Task: estimate the RPBE ΔSCF on r2SCAN+rVV10 geometries result for a surface Ni atom (bonded to 4 Si, and to Cl of the adsorbate; 0.2 Å above the adsorbate-free surface's top heavy atom; one of 2 alike) beside intact adsorbed SOCl2 on pristine NiSi(010) in the Pnma setting with b as the smallest lattice parameter (adsorption density 0.89 nm⁻²) (remark: its lab check passed, but had no case like this; the thin slab distorts; the surface is metastable, as it has a lower form; at best metastable, as a reacted form is lower).
Answer: Ni 2p3/2 relative binding energy (substrate line set to zero) -0.79 eV